Relaxed structures from a DFT study of the reaction Zn-O + H2O → Zn-OH + H-O of one molecule with one Zn-O bond in amorphous ZnSnO3

They can include metastable forms, forms that only their symmetry keeps from distorting, and reference structures, such as a clean host or a free molecule. Many lattices were held, and may come from another functional. Learned potentials proposed many of the starting structures, and made any amorphous part.

A cell of the film with the gas or its products, at a minimum along the reaction's path (2 H, 64 O, 21 Sn and 21 Zn atoms), relaxed in r2SCAN+rVV10:
108
Lattice="10.7481 0.1436 -0.1822 0.1465 10.5261 0.0499 -0.184 0.0464 11.1782" pbc="T T T"
O 6.639 7.551 -0.024
O 6.802 2.184 0.055
Zn 6.135 5.426 0.459
O 10.709 1.218 0.641
O 1.523 6.502 0.588
O 9.242 3.805 0.713
O 4.479 6.269 0.657
Sn 4.863 8.211 0.664
O 5.738 10.061 0.963
Sn 2.983 5.112 1.165
Zn 7.959 8.505 1.182
O 9.161 6.751 1.331
O 1.446 3.687 1.394
O 3.221 1.216 1.569
Sn 7.816 2.825 1.691
Sn 0.158 7.715 1.679
O 4.154 3.626 2.011
O 6.974 4.679 2.004
O 1.315 9.361 2.004
Zn 5.095 1.093 2.125
O 9.474 9.21 2.229
Sn 10.507 0.307 2.487
O 4.025 8.401 2.467
O 6.709 7.606 2.595
O 8.932 1.557 2.703
Zn 2.895 10.126 2.825
Sn 2.508 2.728 2.89
O 6.392 2.206 3.014
O 3.074 5.566 3.135
Sn 7.904 6.05 3.196
O 1.234 1.323 3.458
O 0.742 6.982 3.475
Zn 5.343 3.9 3.565
O 9.435 4.856 3.631
O 4.573 0.093 3.802
Sn 5.604 8.806 3.813
H 9.067 2.139 3.983
Sn 2.824 7.258 4.072
O 7.206 9.842 4.375
O 3.72 2.716 4.505
H 9.192 3.617 4.507
O 8.78 7.335 4.534
O 10.441 10.513 4.529
O 6.684 4.947 4.649
O 2.535 9.135 4.56
Zn 6.913 1.322 4.712
O 1.228 3.77 4.745
Sn 0.211 5.54 4.809
O 9.195 2.67 4.879
O 4.779 7.395 4.901
Sn 8.997 9.297 5.139
Zn 0.404 2.005 5.239
Zn 3.721 0.909 5.397
O 1.985 6.213 5.636
Zn 2.899 4.058 5.76
Zn 1.292 9.655 5.865
O 5.988 2.403 6.026
O 8.143 0.546 6.185
O 1.833 0.93 6.19
Zn 8.321 6.59 6.281
O 10.634 8.639 6.316
O 10.06 5.754 6.464
Sn 6.365 4.261 6.59
O 4.379 4.955 6.613
Zn 4.723 6.902 6.789
O 8.094 8.558 6.915
O 4.843 10.602 6.987
O 6.732 6.209 7.226
O 10.626 2.535 7.268
O 3.365 8.195 7.289
Zn 6.774 10.041 7.278
Zn 1.862 6.988 7.392
O 8.148 3.654 7.614
Sn 8.767 1.701 7.667
O 3.147 2.833 7.683
Zn 5.035 1.869 7.771
Zn 10.072 4.434 7.831
Sn 1.626 1.62 8.109
Sn 9.783 8.439 8.143
O 2.007 5.284 8.402
O 5.618 3.615 8.523
O 9.845 10.428 8.514
O 6.968 1.078 8.581
Sn 3.96 9.57 8.567
Sn 3.843 4.607 8.729
O 2.044 10.264 8.745
O 0.799 7.611 8.902
O 4.735 6.44 8.962
O 5.969 9.075 8.953
Sn 6.647 7.013 9.189
O 8.665 7.232 9.264
O 4.342 0.909 9.649
Zn 7.252 3.351 9.63
O 9.181 2.149 9.706
O 10.357 4.787 9.758
Zn 1.06 5.96 9.931
O 1.384 2.143 10.038
O 7.162 5.222 10.175
Zn 1.564 8.922 10.244
Sn 9.56 0.232 10.442
Sn 6.17 0.406 10.361
O 3.438 8.799 10.418
O 3.399 4.039 10.623
O 10.546 8.961 10.791
Zn 3.185 2.068 10.939
Zn 8.932 5.693 10.905
O 7.978 10.037 11.004
Sn -0.069 3.003 11.146

A cell of the film after the reaction (2 H, 64 O, 21 Sn and 21 Zn atoms), relaxed in r2SCAN+rVV10:
108
Lattice="10.7481 0.1436 -0.1822 0.1465 10.5261 0.0499 -0.184 0.0464 11.1782" pbc="T T T"
O 6.757 2.233 0.045
O 6.635 7.562 -0.038
Zn 6.134 5.472 0.441
O 4.471 6.295 0.627
O 1.555 6.456 0.567
Sn 4.865 8.239 0.654
O 0.086 1.027 0.808
O 9.312 3.749 0.809
O 5.725 10.101 0.979
Zn 8.015 8.443 1.14
Sn 3.026 5.094 1.17
O 9.189 6.715 1.294
O 1.472 3.69 1.392
O 3.212 1.216 1.588
Sn 0.21 7.636 1.642
Sn 7.777 2.879 1.667
O 1.407 9.28 1.949
O 4.169 3.589 2.023
O 6.97 4.725 1.981
O 8.725 1.144 2.2
Zn 5.091 1.16 2.177
O 9.557 9.129 2.18
Sn 10.613 0.2 2.442
O 4.092 8.396 2.482
H 8.081 0.546 2.643
O 6.754 7.624 2.583
Zn 2.966 10.089 2.784
Sn 2.483 2.729 2.914
O 6.457 2.234 3.036
O 3.188 5.574 3.143
Sn 7.9 6.053 3.218
O 1.148 1.365 3.421
O 0.798 6.921 3.44
Zn 5.306 3.909 3.61
O 9.434 4.871 3.61
O 4.568 0.1 3.797
Sn 5.693 8.87 3.796
Sn 2.874 7.261 4.079
O 7.338 9.977 4.176
H 9.042 3.498 4.448
O 3.722 2.715 4.509
O 8.771 7.354 4.543
O 2.5 9.137 4.526
O 10.404 10.512 4.463
O 6.671 4.962 4.645
O 1.223 3.74 4.725
Zn 7.283 1.622 4.782
O 9.043 2.583 4.826
Sn 0.222 5.512 4.792
O 4.839 7.49 4.917
Zn 0.204 1.991 5.151
Sn 8.982 9.311 5.154
Zn 3.713 0.902 5.386
O 1.996 6.207 5.623
Zn 2.884 4.026 5.79
Zn 1.286 9.685 5.847
O 6.012 2.434 6.025
O 1.782 0.972 6.132
O 8.151 0.508 6.26
Zn 8.349 6.594 6.292
O 10.623 8.694 6.322
O 10.087 5.762 6.462
Sn 6.361 4.285 6.601
O 4.376 4.979 6.601
Zn 4.733 6.921 6.781
O 4.688 0.095 6.934
O 8.075 8.556 6.912
O 6.747 6.213 7.223
O 10.6 2.544 7.279
O 3.36 8.199 7.283
Zn 6.766 10.069 7.297
Zn 1.859 6.985 7.377
O 3.142 2.848 7.647
Sn 8.775 1.701 7.721
O 8.139 3.657 7.668
Zn 5.031 1.887 7.751
Zn 10.056 4.439 7.831
Sn 1.616 1.633 8.06
Sn 9.781 8.461 8.15
O 2.001 5.281 8.394
O 5.594 3.63 8.516
O 6.959 1.11 8.608
Sn 3.96 9.578 8.557
O 9.845 10.439 8.558
Sn 3.836 4.624 8.729
O 2.043 10.278 8.706
O 0.8 7.611 8.886
O 5.966 9.08 8.939
O 4.747 6.449 8.954
Sn 6.658 7.027 9.177
O 8.673 7.227 9.245
O 4.338 0.915 9.642
Zn 7.213 3.363 9.611
O 9.186 2.137 9.768
O 10.354 4.764 9.776
Zn 1.049 5.957 9.914
O 1.415 2.171 9.998
O 7.174 5.225 10.177
Zn 1.557 8.958 10.211
Sn 6.16 0.433 10.381
O 3.432 8.825 10.413
Sn 9.548 0.217 10.494
O 3.429 4.036 10.626
O 10.551 8.941 10.776
Zn 3.187 2.059 10.94
Zn 8.942 5.638 10.912
O 7.955 10.002 10.979
Sn -0.032 2.974 11.148

A cell of the film after the gas was taken out (63 O, 21 Sn and 21 Zn atoms), relaxed in r2SCAN+rVV10:
105
Lattice="10.7481 0.1436 -0.1822 0.1465 10.5261 0.0499 -0.184 0.0464 11.1782" pbc="T T T"
O 8.227 9.985 -0.087
O 6.653 7.543 -0.011
O 6.891 2.145 0.101
Zn 6.191 5.453 0.461
O 4.498 6.242 0.644
O 1.546 6.517 0.586
O 10.551 1.285 0.718
O 9.227 3.851 0.694
Sn 4.863 8.19 0.658
O 5.789 10.014 0.974
Sn 2.984 5.105 1.137
O 9.198 6.87 1.248
Zn 7.964 8.516 1.275
O 1.447 3.674 1.382
O 3.262 1.138 1.476
Sn 0.172 7.742 1.718
Sn 7.886 2.85 1.785
O 4.187 3.594 1.904
O 6.955 4.676 2.014
Zn 5.136 1.034 2.091
O 1.212 9.432 2.069
O 4.005 8.383 2.45
Sn 10.436 0.406 2.572
O 6.704 7.599 2.644
O 9.415 9.234 2.574
Sn 2.593 2.637 2.74
Zn 2.853 10.094 2.859
O 8.93 1.691 2.987
O 6.353 2.209 2.993
O 3.128 5.491 3.134
Sn 7.807 5.995 3.3
O 1.303 1.326 3.419
O 0.742 6.88 3.446
Zn 5.279 3.9 3.535
O 9.34 4.798 3.621
O 4.506 0.1 3.783
Sn 5.554 8.813 3.835
Sn 2.797 7.179 4.063
O 3.655 2.817 4.447
O 7.155 9.836 4.449
O 8.802 7.285 4.548
O 2.495 9.044 4.533
Zn 7.07 1.391 4.619
O 10.527 10.675 4.648
O 6.583 4.934 4.661
Sn 0.069 5.503 4.832
O 4.756 7.365 4.893
O 1.026 3.731 4.98
Sn 9.059 9.306 4.968
Zn 0.477 1.901 5.216
Zn 3.874 1.07 5.412
O 1.934 6.152 5.613
Zn 2.808 4.163 5.684
Zn 1.403 9.644 5.928
O 5.934 2.376 5.977
O 8.212 0.682 6.089
O 1.958 0.918 6.197
O 10.668 8.64 6.231
Zn 8.275 6.651 6.314
O 10.026 5.843 6.535
Sn 6.331 4.231 6.595
O 4.338 4.924 6.622
Zn 4.702 6.88 6.785
O 8.126 8.646 6.816
O 4.88 10.593 6.981
O 10.614 2.498 7.185
O 6.691 6.21 7.214
Zn 6.798 10.063 7.168
O 3.348 8.191 7.276
Zn 1.843 6.968 7.363
O 8.15 3.635 7.532
Sn 8.77 1.684 7.688
Zn 5.063 1.849 7.822
O 3.182 2.788 7.783
Zn 10.057 4.426 7.796
Sn 9.789 8.444 8.041
Sn 1.622 1.611 8.091
O 1.994 5.288 8.388
O 5.643 3.612 8.54
O 9.86 10.419 8.508
O 6.994 1.028 8.573
Sn 3.993 9.558 8.552
Sn 3.829 4.596 8.717
O 2.075 10.257 8.729
O 0.785 7.632 8.88
O 5.997 9.06 8.94
O 4.726 6.427 8.965
Sn 6.637 7.023 9.185
O 8.656 7.272 9.19
O 4.401 0.879 9.665
O 9.184 2.157 9.69
Zn 7.257 3.348 9.694
O 10.359 4.793 9.73
Zn 1.057 5.981 9.919
O 1.308 2.041 10.052
O 7.193 5.238 10.152
Zn 1.577 8.921 10.206
Sn 9.6 0.237 10.438
Sn 6.232 0.374 10.382
O 3.454 8.792 10.405
O 3.312 4.019 10.584
O 10.595 8.995 10.841
Zn 3.186 2.037 10.859
Zn 8.955 5.759 10.873
Sn -0.089 3.028 11.141

A cell of the film with the gas or its products, at a minimum along the reaction's path (2 H, 64 O, 21 Sn and 21 Zn atoms), relaxed in r2SCAN+rVV10:
108
Lattice="10.8357 0.1535 0.0463 0.1577 10.8303 0.1235 0.0515 0.1211 10.7823" pbc="T T T"
Zn 6.175 5.075 0.225
Sn 9.186 2.69 0.295
O 1.458 8.931 0.348
Sn 0.888 4.467 0.365
O 5.378 1.037 0.472
O 9.213 6.75 0.528
Sn 3.938 2.49 0.694
O 4.169 9.341 0.689
O 7.467 10.236 0.678
Zn 3.897 7.389 0.86
Zn 7.835 8.137 0.911
O 2.775 4.207 1.05
O 9.686 9.045 1.08
O 7.682 4.131 1.206
O 0.269 2.753 1.263
Zn 2.359 10.416 1.29
Sn 0.273 7.513 1.401
Sn 5.67 10.136 1.71
O 5.113 6.029 1.754
Sn 9.309 10.809 1.847
O 8.338 1.76 1.891
Zn 8.949 5.371 1.922
O 2.753 1.51 2.246
O 2.646 6.866 2.276
O 6.482 8.437 2.305
Zn 6.799 2.866 2.407
O 4.869 3.26 2.358
O 10.898 5.741 2.368
O 0.019 0.339 2.812
Sn 3.603 4.944 2.785
Sn 0.936 2.174 3.107
O 2.914 9.884 3.123
O 7.978 6.355 3.259
O 0.419 8.368 3.269
O 5.393 0.142 3.377
Sn 6.021 6.854 3.446
O 2.103 3.878 3.677
O 8.677 10.069 3.655
Sn 2.37 8.111 3.925
Sn 3.522 0.681 3.989
O 10.344 3.497 3.974
O 7.098 2.324 4.277
O 4.991 5.264 4.346
O 4.397 7.979 4.319
Zn 7.168 0.399 4.424
Sn 0.507 5.063 4.418
H 8.155 5.343 4.462
Zn 8.724 7.634 4.629
Sn 10.534 10.172 4.636
O 1.733 1.266 4.836
O 2.157 6.292 4.754
Zn 5.664 3.44 4.933
Zn 8.826 2.859 5.021
O 6.84 7.671 5.15
O 4.261 2.152 5.245
O 8.371 4.804 5.273
O 10.282 6.683 5.334
O 9.671 0.984 5.505
O 1.423 9.318 5.472
Sn 5.375 8.849 5.849
H 7.576 4.779 5.887
O 3.959 10.345 5.926
O 9.511 9.046 6.011
Zn 2.596 2.952 6.128
O 1.064 4.189 6.24
O 6.622 10.396 6.214
O 6.29 4.315 6.578
Zn 2.339 5.777 6.622
Zn 5.108 5.784 6.598
Zn 4.819 1.037 6.81
Sn 2.134 10.526 6.939
O 8.408 2.743 7.041
Sn 10.34 7.577 7.208
O 3.67 4.628 7.262
O 4.981 7.56 7.279
Zn 7.955 9.478 7.307
Sn 9.645 1.282 7.51
O 2.756 1.432 7.492
O 1.531 7.228 7.47
O 8.319 7.733 7.938
O 0.393 10.603 7.873
Zn 0.192 4.137 8.029
O 9.979 5.83 8.127
O 5.79 1.73 8.248
Sn 6.909 3.385 8.218
O 2.846 9.504 8.526
O 8.573 10.797 8.626
O 10.71 2.487 8.655
Zn 1.712 2.014 9.105
Zn 5.496 7.923 9.129
O 10.678 8.414 9.101
O 5.731 9.933 9.077
Zn 3.588 4.912 9.207
O 7.191 5.045 9.178
O 1.796 4.036 9.379
Sn 1.872 7.918 9.352
Sn 8.596 6.412 9.465
Sn 6.778 0.562 9.645
Zn 3.98 10.531 9.719
O 7.765 2.331 9.791
O 3.693 6.97 9.751
Zn 10.359 10.12 9.841
O 4.945 3.86 10.155
O 2.821 1.184 10.45
O 9.918 4.533 10.373
O 6.812 7.23 10.364
O 1.15 6.51 10.704
O 9.996 0.872 10.794

A cell of the film with the gas or its products, at a minimum along the reaction's path (2 H, 64 O, 21 Sn and 21 Zn atoms), relaxed in r2SCAN+rVV10:
108
Lattice="10.8357 0.1535 0.0463 0.1577 10.8303 0.1235 0.0515 0.1211 10.7823" pbc="T T T"
Zn 6.206 5.007 0.237
Sn 9.171 2.653 0.346
Sn 0.869 4.425 0.345
O 1.371 8.917 0.337
O 5.36 1.032 0.419
O 9.29 6.622 0.509
O 4.103 9.347 0.638
Sn 3.919 2.46 0.672
O 7.43 10.217 0.693
Zn 3.971 7.375 0.886
O 2.751 4.154 1.045
Zn 7.805 7.957 1.132
O 9.59 8.954 1.101
O 0.242 2.732 1.292
O 7.723 4.09 1.263
Zn 2.321 10.374 1.278
Sn 0.212 7.463 1.378
O 5.164 5.946 1.735
Sn 5.608 10.152 1.67
Sn 9.26 10.739 1.826
O 8.32 1.7 1.929
Zn 8.954 5.326 2.034
O 2.732 1.47 2.243
O 4.862 3.197 2.341
O 2.726 6.806 2.306
O 6.218 8.41 2.271
Zn 6.779 2.811 2.432
O 10.909 5.695 2.386
Sn 3.632 4.889 2.747
O 10.838 0.45 2.829
O 8.017 6.738 2.938
Sn 0.929 2.137 3.109
O 2.945 9.841 3.101
O 5.396 0.176 3.339
O 0.417 8.307 3.259
Sn 6.035 6.801 3.461
O 2.123 3.848 3.681
O 8.673 9.982 3.655
Sn 2.388 8.077 3.909
Sn 3.524 0.647 3.982
O 10.35 3.465 4.011
O 7.076 2.295 4.312
O 4.984 5.217 4.319
Zn 7.185 0.371 4.411
Sn 0.54 5.032 4.401
O 4.376 7.897 4.395
Zn 8.72 7.774 4.467
Sn 10.564 10.156 4.617
O 1.715 1.214 4.829
O 2.058 6.321 4.807
Zn 5.628 3.423 4.941
Zn 8.791 2.889 5.007
O 8.121 4.843 4.992
O 6.857 7.614 5.144
O 4.236 2.129 5.242
H 8.828 5.49 5.276
O 10.068 6.473 5.337
O 1.446 9.288 5.44
O 9.603 0.933 5.464
H 7.463 4.762 5.759
Sn 5.393 8.806 5.858
O 3.977 10.314 5.921
O 9.551 8.975 5.959
Zn 2.574 2.908 6.108
O 1.084 4.169 6.245
O 6.645 10.35 6.188
O 6.307 4.29 6.577
Zn 2.368 5.749 6.633
Zn 5.169 5.78 6.714
Zn 4.822 1.019 6.808
Sn 2.143 10.477 6.929
O 8.508 2.809 7.032
Sn 10.317 7.516 7.185
O 3.704 4.635 7.293
O 5.038 7.561 7.334
Zn 7.991 9.463 7.274
Sn 9.664 1.253 7.462
O 2.787 1.381 7.477
O 1.501 7.181 7.476
O 0.364 10.51 7.793
O 8.307 7.714 7.908
Zn 0.173 4.101 8.039
O 9.928 5.778 8.103
O 5.866 1.714 8.195
Sn 6.973 3.374 8.207
O 2.824 9.466 8.526
O 10.796 2.411 8.561
O 8.581 10.791 8.594
Zn 1.766 2.018 9.07
O 10.646 8.353 9.104
O 5.722 9.939 9.061
Zn 3.598 4.924 9.238
O 7.19 5.037 9.192
Zn 5.526 7.942 9.185
O 1.808 4.027 9.365
Sn 1.858 7.883 9.364
Sn 8.589 6.435 9.469
Sn 6.793 0.54 9.636
Zn 3.962 10.524 9.691
O 7.781 2.313 9.797
O 3.703 6.97 9.77
Zn 10.359 10.086 9.813
O 4.941 3.838 10.164
O 9.949 4.409 10.292
O 2.799 1.166 10.441
O 6.855 7.229 10.402
O 1.192 6.473 10.733
O 9.968 0.821 10.793

A cell of the film with the gas or its products, at a minimum along the reaction's path (2 H, 64 O, 21 Sn and 21 Zn atoms), relaxed in r2SCAN+rVV10:
108
Lattice="10.8357 0.1535 0.0463 0.1577 10.8303 0.1235 0.0515 0.1211 10.7823" pbc="T T T"
Zn 6.22 5.111 0.143
Sn 9.197 2.723 0.198
Sn 0.92 4.479 0.305
O 1.483 8.955 0.368
O 5.36 0.984 0.46
O 9.228 6.785 0.539
Sn 3.973 2.48 0.66
O 4.195 9.331 0.722
O 7.482 10.239 0.704
Zn 7.863 8.19 0.817
Zn 3.913 7.398 0.873
O 7.73 4.144 1.027
O 2.82 4.218 0.967
O 9.714 9.11 1.07
O 0.251 2.831 1.252
Zn 2.356 10.474 1.294
Sn 0.257 7.548 1.425
O 5.118 6.025 1.705
Sn 5.703 10.101 1.747
O 8.362 1.83 1.828
Zn 8.963 5.367 1.895
Sn 9.337 10.881 1.857
O 2.754 1.555 2.223
O 4.9 3.28 2.32
O 2.663 6.867 2.296
O 6.559 8.37 2.283
Zn 6.875 2.996 2.362
O 10.848 5.821 2.408
Sn 3.598 4.942 2.725
O 0.051 0.373 2.812
Sn 0.909 2.231 3.107
O 2.929 9.914 3.11
O 7.649 5.703 3.261
O 0.45 8.425 3.267
O 5.399 0.135 3.392
Sn 5.999 6.827 3.425
O 2.058 3.959 3.615
O 8.671 10.222 3.658
Sn 2.384 8.151 3.921
Sn 3.513 0.707 3.968
O 10.3 3.575 3.963
O 7.134 2.416 4.228
H 7.902 5.267 4.188
O 4.891 5.279 4.348
O 4.423 8.014 4.276
Zn 7.152 0.491 4.427
Sn 0.462 5.148 4.408
Sn 10.489 10.155 4.629
O 1.755 1.353 4.804
Zn 5.629 3.451 4.838
O 2.081 6.381 4.797
Zn 8.847 2.904 5.08
O 6.849 7.621 5.096
O 4.273 2.148 5.224
O 10.228 6.739 5.408
O 9.799 1.062 5.508
O 8.27 4.838 5.46
O 1.435 9.357 5.475
Sn 5.403 8.848 5.822
Zn 8.311 6.704 5.921
O 3.971 10.345 5.923
H 7.442 4.55 5.967
Zn 2.574 2.954 6.097
O 1.048 4.213 6.198
O 9.666 9.255 6.235
O 6.652 10.378 6.196
Zn 5.026 5.737 6.528
O 6.148 4.202 6.589
Zn 2.308 5.785 6.621
Zn 4.788 1.051 6.797
O 8.25 2.585 7.034
Sn 2.157 10.513 6.964
O 5.021 7.522 7.231
Sn 10.542 7.723 7.2
O 3.61 4.613 7.256
Zn 7.995 9.469 7.292
Sn 9.627 1.249 7.508
O 2.732 1.453 7.464
O 1.688 7.328 7.489
O 8.314 7.606 7.742
Zn 0.203 4.149 7.978
O 0.487 10.716 8.019
O 10.161 5.953 8.13
Sn 6.801 3.33 8.248
O 5.709 1.651 8.3
O 2.899 9.53 8.564
O 10.608 2.545 8.663
O 8.597 10.733 8.664
Zn 1.641 1.971 9.069
O 7.277 5.035 9.053
Zn 5.508 7.881 9.089
O 10.713 8.439 9.123
O 5.763 9.862 9.106
Zn 3.593 4.898 9.192
O 1.798 4.017 9.335
Sn 8.697 6.365 9.435
Sn 1.932 7.95 9.408
Sn 6.789 0.511 9.647
O 7.739 2.292 9.771
O 3.731 6.957 9.76
Zn 4.035 10.548 9.76
Zn 10.43 10.153 9.882
O 5.011 3.85 10.082
O 9.943 4.598 10.311
O 6.901 7.215 10.272
O 2.814 1.204 10.421
O 1.175 6.538 10.739
O 10.043 0.918 10.794

A cell of the film after the gas was taken out (63 O, 21 Sn and 21 Zn atoms), relaxed in r2SCAN+rVV10:
105
Lattice="10.8357 0.1535 0.0463 0.1577 10.8303 0.1235 0.0515 0.1211 10.7823" pbc="T T T"
Zn 6.14 5.053 0.21
Sn 9.134 2.71 0.309
Sn 0.863 4.444 0.33
O 5.386 1.049 0.424
O 1.474 8.9 0.38
O 9.193 6.729 0.588
O 7.472 10.239 0.617
Sn 3.92 2.476 0.688
O 4.189 9.35 0.686
Zn 3.874 7.411 0.889
O 2.725 4.177 1.047
Zn 7.839 8.138 0.952
O 9.694 9.055 1.062
O 7.666 4.133 1.177
O 0.201 2.78 1.306
Zn 2.352 10.413 1.284
Sn 0.248 7.491 1.42
O 5.091 6.029 1.717
Sn 5.709 10.141 1.679
Sn 9.296 10.822 1.83
O 8.27 1.754 1.873
Zn 8.911 5.36 2.008
O 2.713 1.515 2.236
O 2.625 6.857 2.302
O 6.491 8.434 2.347
Zn 6.762 2.902 2.412
O 4.838 3.237 2.351
O 10.864 5.744 2.427
Sn 3.578 4.925 2.735
O 10.823 0.486 2.878
Sn 0.894 2.166 3.116
O 2.89 9.9 3.118
O 5.391 0.194 3.324
O 0.384 8.331 3.298
O 7.868 6.172 3.365
Sn 5.973 6.812 3.452
O 8.625 10.121 3.614
O 2.069 3.875 3.663
Sn 2.361 8.132 3.929
Sn 3.523 0.699 3.961
O 10.304 3.504 4.058
O 7.09 2.398 4.297
O 4.869 5.264 4.289
O 4.38 8.011 4.315
Zn 7.145 0.443 4.394
Sn 0.536 5.058 4.436
Sn 10.457 10.079 4.611
O 1.734 1.291 4.834
O 2.058 6.369 4.818
Zn 8.582 7.229 4.843
Zn 8.821 2.789 4.994
Zn 5.63 3.551 4.954
O 4.273 2.178 5.216
O 6.729 7.524 5.246
O 9.6 0.886 5.514
O 10.103 6.338 5.525
O 1.399 9.324 5.465
Sn 5.358 8.861 5.855
O 9.498 8.874 5.945
O 3.958 10.37 5.903
Zn 2.567 2.883 6.04
O 6.652 10.367 6.163
O 1.19 4.201 6.26
O 6.558 4.449 6.394
Zn 2.526 5.787 6.606
Zn 4.804 1.07 6.803
Zn 5.447 5.902 6.787
Sn 2.137 10.506 6.931
O 8.656 2.91 6.957
O 3.915 4.774 7.312
Sn 10.36 7.518 7.251
Zn 8.004 9.467 7.254
O 4.982 7.658 7.357
Sn 9.689 1.292 7.5
O 2.791 1.416 7.475
O 1.541 7.143 7.508
O 0.397 10.58 7.858
Sn 7.062 3.467 8.037
Zn 0.226 4.144 7.983
O 8.334 7.731 7.963
O 5.928 1.817 8.094
O 9.982 5.81 8.219
O 2.835 9.496 8.527
O 10.777 2.485 8.623
O 8.573 10.825 8.571
O 5.712 10.03 9.038
Zn 1.764 2.038 9.073
O 7.119 5.09 9.12
O 10.691 8.421 9.111
Zn 3.619 4.952 9.218
Zn 5.494 8.015 9.194
O 1.82 4.052 9.358
Sn 1.874 7.905 9.37
Sn 8.569 6.412 9.509
Sn 6.782 0.64 9.591
O 7.831 2.384 9.671
Zn 3.962 10.539 9.716
O 3.694 7.001 9.788
Zn 10.34 10.127 9.838
O 4.907 3.859 10.197
O 2.804 1.177 10.448
O 9.897 4.52 10.366
O 6.814 7.259 10.384
O 1.128 6.495 10.725
O 9.973 0.894 10.782

A cell of the film with the gas or its products, at a minimum along the reaction's path (2 H, 64 O, 21 Sn and 21 Zn atoms), relaxed in r2SCAN+rVV10:
108
Lattice="10.8357 0.1535 0.0463 0.1577 10.8303 0.1235 0.0515 0.1211 10.7823" pbc="T T T"
Zn 6.122 5.153 0.212
Sn 9.06 2.798 0.316
Sn 0.797 4.479 0.294
O 5.197 0.974 0.365
O 4.446 9.122 0.387
O 1.483 8.853 0.458
Sn 3.831 2.482 0.605
O 7.394 10.326 0.614
O 9.111 6.775 0.683
Zn 3.74 7.363 0.871
Zn 7.786 8.228 0.937
O 2.645 4.179 1.027
O 9.654 9.135 1.005
O 7.635 4.199 1.138
O 0.138 2.829 1.273
Sn 0.153 7.521 1.421
Zn 1.905 10.539 1.433
O 5.074 6.077 1.728
Sn 5.597 10.087 1.67
Sn 9.25 10.898 1.793
O 8.255 1.844 1.931
Zn 8.816 5.429 2.123
O 2.727 1.64 2.291
O 4.806 3.243 2.294
O 2.608 6.818 2.345
O 6.52 8.445 2.414
Zn 6.731 3.066 2.466
O 10.765 5.829 2.485
O 0.088 0.335 2.681
Sn 3.581 4.895 2.689
O 3.058 9.905 2.952
Sn 0.903 2.253 3.079
O 0.422 8.424 3.249
O 5.39 0.237 3.275
Sn 5.935 6.801 3.488
O 7.562 5.603 3.552
O 8.673 10.204 3.59
O 2.026 3.973 3.665
Sn 3.537 0.745 3.948
Sn 2.392 8.184 3.877
O 10.304 3.559 4.021
Zn 7.127 0.471 4.265
O 4.736 5.282 4.303
O 7.01 2.438 4.351
Sn 0.49 5.151 4.438
O 4.371 8.037 4.358
Sn 10.484 10.079 4.567
O 1.736 1.339 4.746
Zn 8.819 2.742 4.825
O 1.9 6.539 4.899
Zn 5.586 3.68 5.038
O 6.756 7.503 5.237
O 4.284 2.197 5.291
O 9.724 0.964 5.414
Zn 8.044 6.007 5.441
O 1.502 9.456 5.362
O 9.918 6.331 5.489
Zn 2.47 2.881 5.937
Sn 5.383 8.813 5.901
O 4.002 10.414 5.961
O 9.695 9.088 6.112
O 6.704 10.349 6.055
O 1.2 4.299 6.243
O 6.743 4.72 6.338
Zn 5.22 0.933 6.584
Zn 2.588 5.859 6.576
O 8.795 2.989 6.796
Sn 2.133 10.495 6.965
Sn 10.32 7.506 7.185
Zn 8.063 9.476 7.194
Zn 5.567 5.96 7.289
Sn 9.723 1.299 7.405
O 2.249 1.558 7.421
O 3.974 4.878 7.369
O 1.499 7.185 7.517
O 5.062 7.771 7.515
O 6.166 1.987 7.832
Zn 0.254 4.15 7.946
O 8.287 7.7 7.864
O 0.381 10.593 7.945
Sn 7.325 3.594 7.95
H 3.28 1.879 8.216
O 9.911 5.784 8.161
O 8.535 10.907 8.516
H 4.778 2.413 8.623
O 2.812 9.551 8.594
O 10.514 2.565 8.701
O 5.646 10.272 8.842
O 3.968 2.011 9.005
O 7.058 5.226 8.996
O 10.571 8.379 9.142
Zn 1.36 1.891 9.326
Zn 3.527 4.952 9.264
O 1.731 4.003 9.358
Sn 1.795 7.946 9.388
Zn 5.386 8.278 9.38
Sn 8.59 6.498 9.521
Sn 6.743 0.731 9.55
O 7.725 2.497 9.702
O 3.571 6.975 9.773
Zn 10.18 10.14 9.776
Zn 3.887 10.699 9.807
O 4.887 4.004 10.292
O 6.825 7.341 10.348
O 9.808 4.623 10.37
O 9.881 0.958 10.741
O 2.429 1.07 10.669
O 1.034 6.519 10.736
